Calculated properties

Within DFT (PBEsol), CoBC in P-6m2 is found to have a DOS within ~0.2 eV of EF of 1.055 states/eV per atom, a mean magnitude of the group velocity on the Fermi surface of 1.847 10⁵ m/s, an electron spin polarization in an energy window around EF of -86.95 % and a maximum local spin moment of 1.572 μB.
Sn₄NF₄Cl in Cm was studied in rVV10, where its electron effective mass equals 0.42 m0.